Computed values

Zn2SnO4 (space group P4122), Pd on Sn's site, with the pure elements as reservoirs by HSE06 hybrid DFT (remark: a hybrid suits this metal reservoir poorly; not checked against measurements) -> midgap formation energy 3.91 eV, most stable charge state with the Fermi level at midgap 0.00 e, formation energy in the +2 charge state with the Fermi level at the valence band maximum 3.44 eV, formation energy in the +1 charge state with the Fermi level at the valence band maximum 3.63 eV, formation energy in the 0 charge state with the Fermi level at the valence band maximum 3.91 eV, formation energy in the -1 charge state with the Fermi level at the valence band maximum 6.85 eV
diamond cubic Si (space group Fd-3m), In on Si's site next to Te on Si's site, in its lowest form at each charge by DD-r2SCAN -> algebraically smallest eigenvalue of P_ij, the elastic dipole tensor, in the 0 charge state (positive if the crystal expands) 9.6 eV, middle principal value of the elastic dipole tensor P_ij at q = 0 (positive = expands the crystal) 16.2 eV, highest principal component of the elastic dipole tensor, P_max (charge state 0, positive for expansion of the host) 16.2 eV
BN (space group F-43m), Si incorporated on the B sublattice (Si_{B}), net spin 1 μB at charge 0 and 0 μB at charge -1 by HISS (remark: one charge is never the lowest (negative U); such values missed their lab check) -> relaxation energy in charge state 0, from the equilibrium geometry of charge state -1 3.28 eV, Huang–Rhys factor S for relaxation in charge state 0 from the geometry of charge state -1 34, effective phonon frequency ħΩ for charge state 0 in the 0/-1 configuration coordinate diagram 94 meV, effective phonon frequency ħΩ for charge state -1 in the 0/-1 configuration coordinate diagram 95 meV, emission FWHM at 0 K for hole capture in charge state -1 0.95 eV
Rh (space group Fm-3m), randomly placed Cl atoms on Rh sites, 2.9 per 100 lattice sites by DFT (PBEsol) -> calculated density 12.4 g/cm3, (V − V_perfect)/V_perfect at equal number of lattice sites (uncertainty ≥ 0.5 pp) 0.8 %
non-crystalline In-Ga oxide of metal composition In:Ga = 3:1, O atom (bonded to 3 In and 1 Ga at 2.10 to 2.21 Å) (the lower in coupling of 2 such), defect-free, quenched sample 8 by HSE06 on r2SCAN geometries (remark: such values missed their lab check; a learned potential made the glass) -> C_Q(¹⁷O) -1.77 MHz
zinc-blende GaAs (space group F-43m), Ga on As's site, net spin 1 μB at charge -1 and 0 μB at charge -2 by HSE06 hybrid DFT (remark: such values missed their lab check) -> relaxation energy in charge state -1, from the equilibrium geometry of charge state -2 0.20 eV, Huang–Rhys factor S for relaxation in charge state -1 from the geometry of charge state -2 12, effective phonon frequency ħΩ for charge state -1 in the -1/-2 configuration coordinate diagram 16 meV, relaxation energy in charge state -2, from the equilibrium geometry of charge state -1 0.25 eV, Huang–Rhys factor S for relaxation in charge state -2 from the geometry of charge state -1 13, effective phonon frequency ħΩ for charge state -2 in the -1/-2 configuration coordinate diagram 19 meV
hydroxylated wurtzite ZnO(0001), with 5.6 bridging OH per nm², surface Zn atom (bonded to 3 O, and to O of the adsorbate; 1.2 Å below the adsorbate-free surface's top heavy atom) beside the adsorbed product of the step O-H* + Ti(OiPr)4 → O-Ti(OiPr)3* + iPrOH, coverage 0.92 per nm² by r2SCAN on r2SCAN+rVV10 geometries (remark: the slab has an unscreened polarization field; the product may have lower forms) -> Bader atomic charge q(Zn) in the electronic ground state 1.30 e, final-state Bader charge of Zn, including the core-hole charge 1.88 e
IrSi (space group Pnma), interstitial Ni (Ni_{i}) by PBEsol on r2SCAN geometries (remark: not checked against measurements) -> Ni defect formation energy (reference: elemental bulk Ni) 0.70 eV
Ta5N6 (space group P63/mcm), H trapped at a vacancy of N, H next to 4 Ta by r2SCAN meta-GGA (remark: not checked against measurements; the real crystal is probably full of vacancies, unlike this ideal one) -> interstitial H–vacancy binding energy without zero-point correction (positive = attractive) 1.12 eV, ZPE-corrected binding energy of interstitial hydrogen to the vacancy (positive for attraction) 1.28 eV
Zr(N(CH3)2) adsorbed on Al-terminated D023-ZrAl3(110) by rev-vdW-DF2 -> q_Bader(ads) 0.74 e, adsorption-induced work function change at a coverage of one adsorbate per 1.47 nm² -0.30 eV, maximum harmonic vibrational wavenumber of the adsorbate 3002 cm^-1
bare Ru(0001), band of the bend of CH bonded to two C and Ru (mixed with the C-C stretch of CH bonded to two C and Ru; the highest in wavenumber of 6 such; 2 modes per cell) at the reacting site before the step C5H5* → C5H4* + H* (earlier: Cp is adsorbed alone), 1.0 nm² cell by r2SCAN+rVV10 (remark: such values missed their lab check in r2SCAN+rVV10) -> harmonic vibrational frequency (intensity-weighted average) 1370 cm^-1, harmonic frequency with H replaced by D 1245 cm^-1
SiO2 on the polar planes of SiC (4H polytype), C vacancy (charge 0; 3.8 Å into the 4H-SiC from the interface at the Si face (0001) of 4H-SiC; nearest its centre are Si at 1.8 Å, Si at 1.9 Å and Si at 1.9 Å) in a stack by PBEsol on HSE06 geometries (remark: atoms' shifts narrowly missed their lab check; one small model of the interface) -> initial-state Si 2p BE with the defect minus that without it, for one atom 1.8 Å from the defect center 0.36 eV, defect-induced ΔE_B(Si 2p) (initial state, one atom 1.9 Å from the defect center, lower of 2 distinct values there) -0.11 eV, average initial-state Si 2p BE shift due to the defect for the 2 atoms in the higher-valued of 2 groups 1.9 Å from its center 0.22 eV, initial-state C 1s BE with the defect minus that without it, for one atom 2.9 Å from the defect center 0.34 eV, initial-state ΔBE(C 1s) due to the defect (avg. of 2 atoms, 3.0 Å from defect center) 0.40 eV, defect-induced ΔE_B(C 1s) (initial state, averaged over 4 atoms 3.1 Å from the defect center, lower of 2 distinct values there) 0.06 eV
zinc-blende SiGe (space group F-43m), Cr incorporated on the Si sublattice (Cr_{Si}), an ordered alloy, charge -1, spin 3/2, about C3v symmetry, nucleus: Ge with 4 Si at 2.40 to 2.41 Å, 6.06 Å from the atom with the most spin, mean of 6 alike by PBEsol on HSE06 geometries (remark: may be spin-contaminated; the isotropic part lacks core polarization) -> isotropic hyperfine coupling A_iso of the ⁷³Ge nucleus 0.18 MHz, ⁷³Ge axial hyperfine parameter b (defined by A∥ = a + 2b) 0.20 MHz
bare Ge(100), with buckled dimers (p(2×2)), band of the rock of CH2 bonded to C and N (mixed with the rock of CH3 bonded to C; N-C stretch of CH3 bonded to N; the higher in wavenumber of 2 such; one mode per cell) at the reacting site after the step Hf(NEtMe)4 → Hf(NEtMe)3* + NEtMe*, 1.3 nm² cell by rev-vdW-DF2 (remark: the product may have lower forms) -> wave number (harmonic) 1124 cm^-1
cubic Y2O3 (space group Ia-3), complex of a missing O atom and Zr incorporated on the Y sublattice (V_{O}–Zr_{Y}), in its lowest form at each charge by HSE06 hybrid DFT (remark: the supercell may bias an open shell's anisotropy; not checked against measurements) -> formation energy relative to the unstrained crystal at -1.5% hydrostatic volume strain, defect charge 0 -46 meV, formation energy relative to the unstrained crystal at +1.5% hydrostatic volume strain, defect charge 0 39 meV, ΔE_f at -2% biaxial strain in the (001) plane, lowest-energy defect orientation, q = 0 -78 meV, ΔE_f at +2% biaxial strain in the (001) plane, lowest-energy defect orientation, q = 0 39 meV, ΔE_form (-1% strain, uniaxial stress ∥ [110], q = 0, most stable orientation) -38 meV, ΔE_form (+1% strain, uniaxial stress ∥ [110], q = 0, most stable orientation) -12 meV
amorphous Si3N4 surface carrying 4.3 × 10¹⁴ NH2/cm² and 4.3 × 10¹⁴ NH/cm², band of the Si-N stretch of NH2 bonded to Si (mixed with the motion of the slab's own bonds; the higher in wavenumber of 2 such; one mode per cell) at the reacting site after the step N-H* + HfCl4 → N-HfCl3* + HCl, 1.2 nm² cell by r2SCAN+rVV10 (remark: not checked against measurements; one small patch, and a learned potential made the glass; the product may have lower forms) -> IR band intensity per simulation cell (electric field along the surface normal) 10 km/mol
neodymium-doped tetragonal ZrO2 (space group P42/nmc) with Nd on 6.25% of its cation sites and compensating vacancies on 1.56% of its O sites, clamped to the polar phase's (111) plane at +2% biaxial strain, in its own lowest orientation, one quasi-random Zr30Nd2O63 cell by r2SCAN meta-GGA (remark: not checked against measurements; the tetragonal cell is distorted, and is tetragonal only on average) -> ⟨ε_∞⟩ 4.94
polar o-ZrO2 co-doped on the cation sublattice with Sr (6.25%) and W (6.25%), stress-free, one quasi-random Zr28Sr2W2O64 cell, lowest unconstrained path found for polarization reversal in 32 formula units by r2SCAN+rVV10 (remark: not checked against measurements; its saddle is one of uniform reversal) -> activation barrier for ferroelectric switching 6.8 meV per formula unit
amorphous HfO2 surface with F at an areal density of 6.7 atoms/nm², F atom (bonded to Xe, and to Hf of the surface) of intact adsorbed XeF2, coverage 0.84 per nm² by PBEsol ΔSCF on r2SCAN+rVV10 geometries (remark: its lab check passed, but had no case like this; one small patch, and a learned potential made the glass; the surface is metastable, as it has a lower form; at best metastable, as a reacted form is lower; less sure, as electrons probably drifted into a level that the hole pulls down) -> F 1s core-level binding energy (CLBE, from the surface's pre-adsorption vacuum level, aligned to one measured peak) 691.69 eV
interstitial oxygen in amorphous InGaZnO4 quenched at 3 K/ps, at a site where it rests at charge 0 as a peroxide ion, with O bonded to Ga at 2.01 Å, In at 2.19 Å, In at 2.30 Å, and O bonded to Zn at 1.96 Å, In at 2.42 Å, Fermi level at the conduction band minimum, against ½O2 by HISS (remark: a learned potential made the glass; not checked against measurements, and a related check on crystals missed; one site in one model) -> formation energy in charge state 0 0.91 eV, formation energy in charge state -2 -1.46 eV
adlayer of Me-amd on Al/Cu-terminated θ-CuAl2(101), 1.88 nm² cell, Me-amd: N,N'-dimethylacetamidinate by RPBE//rev-vdW-DF2 (remark: not checked against measurements; the surface itself rearranges) -> ΔE_f per adsorbate at θ = 1.6 nm⁻² (ref. CH4(g), NH3(g), H2(g)) 4.76 eV, ΔE_f per adsorbate at θ = 3.7 nm⁻² (ref. CH4(g), NH3(g), H2(g)) 5.63 eV, ΔE_f per adsorbate at θ = 4.3 nm⁻² (ref. CH4(g), NH3(g), H2(g)) 6.08 eV
wurtzite ZnO with Na on 25% of the cation sites and In on 25% of the cation sites, stress-free, one quasi-random Zn24Na12In12O48 cell by r2SCAN+rVV10 (remark: not checked against measurements) -> basal-plane static dielectric constant at fixed strain 10.58, static relative permittivity ε_r along c at constant strain 14.47
cuprite (Cu2O), complex of Zn incorporated on the Cu sublattice and Na incorporated on the Cu sublattice (Zn_{Cu}–Na_{Cu}), in its lowest form at each charge by r2SCAN meta-GGA (remark: not checked against measurements) -> lowest eigenvalue of the elastic dipole tensor in charge state +1, with the Fermi level at the VBM (positive for lattice expansion) 6.4 eV, intermediate principal double-force moment of the defect (elastic dipole, positive = expansive), charge +1, Fermi level at the top of the valence band 7.4 eV, largest principal elastic dipole component, q = +1, Fermi level referenced to and set at the VBM (positive sign for lattice dilation) 8.7 eV
polar orthorhombic (Pca21) ZrO2 with La on 6.25% of the cation sites and compensating vacancies on 1.56% of the O sites, (111) film at -2% biaxial strain, one quasi-random Zr30La2O63 cell, uniform polarization reversal with oxygen crossing the cation planes, through Pbcm by r2SCAN+rVV10 -> volume per cation site (TS) 33.30 Å3, computed bandgap (at the transition state) 3.73 eV
hydroxylated α-Al2O3(0001), with 15.3 bridging OH per nm², reaction O-H* + O-B(OH)2* → (O)2B(OH)* + H2O (condensation; following O-H* + BCl3 → O-BCl2* + HCl and then O-BCl2* + H2O → O-BCl(OH)* + HCl and then O-BCl(OH)* + H2O → O-B(OH)2* + HCl; the grafted B is bonded to one O of the surface), 1.37 nm² cell by rev-vdW-DF2//r2SCAN+rVV10 (remark: not checked against measurements) -> E(separated products) − E(initial state) 1.10 eV, E_rxn to the separated products, at the best site found 1.01 eV, reaction energy excluding product desorption 1.28 eV
4H-SiC, Zn incorporated on the Si sublattice (Zn_{Si}), on the hexagonal site of Si, net spin 1 μB at charge -1 and 0 μB at charge -2 by DD-r2SCAN (remark: such barriers missed their lab check, and real ones can be far lower) -> classical barrier to electron trapping by the defect in charge state -1, from configuration-coordinate curves 1.27 eV, nonradiative electron capture barrier in the Marcus approximation, charge state -1 before capture 1.83 eV, non-radiative hole-capture barrier by Marcus theory, starting from charge state -2 0.67 eV
SiHCl3* dissociation into SiHCl2* and Cl* on Si-terminated CoSi2(111) with 5.4 preadsorbed Co atoms per nm², 1.12 nm² cell by RPBE//rev-vdW-DF2 (remark: not checked against measurements; it may split as it lands) -> ΔE of reaction with adsorbates at infinite separation -1.51 eV
otherwise clean InN(10-10), reaction H* + H* → H2(g) (recombinative desorption) at two top atoms that face each other across a trough (In-H and N-H), 1.61 nm² cell by transition-state theory on RPBE//r2SCAN+rVV10 (remark: r2SCAN+rVV10 missed its lab check on barriers) -> log₁₀ of the first-order rate constant for barrier crossing at 400 °C, in s⁻¹ 2.5, log₁₀ of the first-order rate constant for barrier crossing at 550 °C, in s⁻¹ 4.4, log₁₀ of the first-order rate constant for barrier crossing at 700 °C, in s⁻¹ 5.7
CdF2 (111), reaction Cd* + 2 F* + 2 CH3OH(g) → Cd vacancy + Cd(OCH3)2(g) + 2 HF(g) at a top Cd atom (originally bonded to 7 F), 1.50 nm² cell by r2SCAN+rVV10 (remark: this method missed its lab check on which materials etch) -> net reaction energy per atom removed 5.62 eV
beta-Ga2O3, Gd incorporated on the Ga sublattice (Gd_{Ga}), octahedral Ga site, neutral, 1e20 defects/cm³, averaged over directions by r2SCAN + T-matrix and Boltzmann transport (remark: this method missed its lab check) -> phonon thermal conductivity k_ph at 300 K for a Casimir length of 20 nm 5.21 W/(m·K), phonon thermal conductivity k_ph at 300 K for a Casimir length of 100 nm 7.66 W/(m·K), phonon thermal conductivity k_ph at 300 K for a Casimir length of 1000 nm 10.9 W/(m·K)
(Zn, Zr) co-doped layered hexagonal GaN with 8.33% Zn and 8.33% Zr on the cation sites, layers held flat, clamped to the wurtzite phase's (0001) plane at 0% biaxial strain, one quasi-random Ga40Zn4Zr4N48 cell by DFT-LDA (remark: the same calculation in HSE06 missed its lab check) -> computed bandgap (counting any defect levels) 1.72 eV
reaction HfCp2* + H* → Hf(Cp)* + CpH* on Si-terminated HfSi(210) (axes b < c < a) by harmonic transition-state theory on rev-vdW-DF2 (remark: this method missed its lab check on barriers; the saddle is only one stage's, and another may be higher; a lower path, on which other bonds change too, may exist; DFT didn't follow the whole path) -> log10(k_f/s⁻¹) at 200 °C, per site at unit coverages -2.3, log10(k_f/s⁻¹) at 300 °C, per site at unit coverages 0.5, log10(k_f/s⁻¹) at 400 °C, per site at unit coverages 2.5, log10 of the reverse reaction rate per site in s⁻¹ at unit coverages and 300 °C 4.7